First-principles data

[r2SCAN, for the best-conducting or the mean polarisation] Chevrel-phase YMo6S8 (remark: above a zero of ε1 at 0.54 eV that is too damped to count): lowest plasmon energy (best-conducting or mean polarization) = 21.58 eV
[r2SCAN+rVV10, for the best-conducting or the mean polarisation] CsNa2MgP (P4/nmm): lowest plasmon energy (best-conducting or mean polarization) = 1.91 eV
[r2SCAN+rVV10, for the best-conducting or the mean polarisation] ThAsTe (P4/nmm) (remark: above a zero of ε1 at 1.54 eV that is too damped to count): lowest plasmon energy (best-conducting or mean polarization) = 16.33 eV
[r2SCAN, for the best-conducting or the mean polarisation] CaZn (Pm-3m): lowest plasmon energy (best-conducting or mean polarization) = 9.60 eV
[r2SCAN, for the best-conducting or the mean polarisation] Mg2ZnGa2 (P4/mbm) (remark: above a zero of ε1 at 1.00 eV that is too damped to count): lowest plasmon energy (best-conducting or mean polarization) = 13.05 eV
[r2SCAN, for the best-conducting or the mean polarisation] Cs2AgCl4 (I4/mmm): lowest plasmon energy (best-conducting or mean polarization) = 1.53 eV
[r2SCAN, for the best-conducting or the mean polarisation] MgPtGe (Pnma) (remark: above a zero of ε1 at 3.18 eV that is too damped to count): lowest plasmon energy (best-conducting or mean polarization) = 15.84 eV
[PBEsol, for the best-conducting or the mean polarisation] CaGaSn (P63/mmc), wavelength: 300, thickness: 10: lowest plasmon energy (best-conducting or mean polarization) = 12.74 eV
[r2SCAN, for the best-conducting or the mean polarisation] RuOsO2Br4 (C2/m): lowest plasmon energy (best-conducting or mean polarization) = 3.94 eV
[r2SCAN, for the best-conducting or the mean polarisation] HfGeSe (P4/nmm), wavelength: 633, thickness: 10: lowest plasmon energy (best-conducting or mean polarization) = 20.33 eV
[r2SCAN, for the best-conducting or the mean polarisation] WI2F6 (Cmmm): lowest plasmon energy (best-conducting or mean polarization) = 3.72 eV
[r2SCAN, for the best-conducting or the mean polarisation] LuNiGa5 (P4/mmm): lowest plasmon energy (best-conducting or mean polarization) = 14.97 eV
[r2SCAN+rVV10, for the best-conducting or the mean polarisation] ZrIrSn (P-62m), wavelength: 633, thickness: 10: lowest plasmon energy (best-conducting or mean polarization) = 17.40 eV
[r2SCAN, for the best-conducting or the mean polarisation] CaNi2Ge2 (I4/mmm): lowest plasmon energy (best-conducting or mean polarization) = 16.02 eV
[r2SCAN+rVV10, for the best-conducting or the mean polarisation] ThSi2-type barium digermanide (remark: above a zero of ε1 at 0.60 eV that is too damped to count): lowest plasmon energy (best-conducting or mean polarization) = 11.82 eV
[r2SCAN, for the best-conducting or the mean polarisation] YSbSe (P4/nmm): lowest plasmon energy (best-conducting or mean polarization) = 17.03 eV
[r2SCAN+rVV10, for the best-conducting or the mean polarisation] Ti2VAu (P42/mmc): lowest plasmon energy (best-conducting or mean polarization) = 13.74 eV
[r2SCAN, for the best-conducting or the mean polarisation] SrBiI (P4/nmm): lowest plasmon energy (best-conducting or mean polarization) = 2.53 eV
[r2SCAN, for the best-conducting or the mean polarisation] Hf2ZrN (Cmmm): lowest plasmon energy (best-conducting or mean polarization) = 17.82 eV
[PBEsol, for the best-conducting or the mean polarisation] YAl2 (P63/mmc), wavelength: 633, thickness: 10: lowest plasmon energy (best-conducting or mean polarization) = 14.02 eV
[r2SCAN+rVV10, for the best-conducting or the mean polarisation] KC8 (R3m): lowest plasmon energy (best-conducting or mean polarization) = 2.24 eV
[r2SCAN+rVV10, for the best-conducting or the mean polarisation] Li6HgBi (P-6m2) (remark: above a zero of ε1 at 1.92 eV that is too damped to count): lowest plasmon energy (best-conducting or mean polarization) = 10.80 eV
[r2SCAN, for the best-conducting or the mean polarisation] ScNiGa5 (P4/mmm): lowest plasmon energy (best-conducting or mean polarization) = 14.91 eV
[r2SCAN, for the best-conducting or the mean polarisation] Sc2InC MAX phase (remark: above a zero of ε1 at 2.76 eV that is too damped to count): lowest plasmon energy (best-conducting or mean polarization) = 12.48 eV